Simulation summary

MoCs2OCl5 in I4mm by LDA (remark: doubtful: it includes the strain energy of another functional's geometry) => heat of formation -1.80 eV atom⁻¹
Al2GaP3 in Imm2, under uniaxial strain of +2% in the [100] direction by PBEsol => calculated band gap 1.33 eV
Li2MgGeTe4 in I-4, +2% biaxial strain in the (001) plane by CHGNet 0.3.0 (machine-learned potential) => atomic volume 31.2 A^3/atom
ZnCuTi in P63/mmc by MACE-MPA-0 (machine-learned potential) => heat of formation -0.15 eV atom⁻¹
ordered In0.75Ga0.25Te in Cmcm by HSE06 => calculated min. direct gap 0.437 eV
Ca3MgPNI2 in Pm by PET-MAD-S 1.6+D3(BJ) (machine-learned potential) => VRH shear modulus G 24.53 GPa, VRH-averaged elastic modulus E 62.05 GPa, Poisson's ratio ν_H in the Hill approximation 0.265, longitudinal wave velocity of the polycrystalline aggregate 4.512 km s⁻¹, S-wave velocity of the polycrystalline material 2.552 km s⁻¹, Debye characteristic temperature from elastic data 291.2 K
NbZrHf2N4 in P3m1 by MACE-MPA-0 (machine-learned potential) => single-crystal elastic constant C44 142.5 GPa, Poisson's ratio ν_H in the Hill approximation 0.265, longitudinal wave velocity of the polycrystalline aggregate 6.831 km s⁻¹, S-wave velocity of the polycrystalline material 3.864 km s⁻¹, Debye characteristic temperature from elastic data 566.5 K
CuPt2Pd in P4/mmm by r2SCAN => Γ-point frequency of the computational cell's topmost phonon branch 241.3 cm-1
Cs3TeO4F in P-43m, biaxially strained by -1.5% in the (111) plane by rMS-RPBEl => calculated min. direct gap 3.525 eV
ZrNi3Si2 in P6/mmm by HISS (remark: doubtful; without LO-TO splitting) => highest Γ-point phonon frequency 461 cm-1
Ta2AlLaO8 in P2/m by PBEsol (remark: doubtful) => electron effective mass 0.99 mₑ
NiCuSb2 in P-3m1, +1% biaxial strain in the (11-20) plane by PBEsol+DMFT => max. long-lived d moment (PM state) 0.052 Bohr magnetons, largest instantaneous d-shell magnetic moment 0.960 Bohr magnetons, quasiparticle mass enhancement 1.097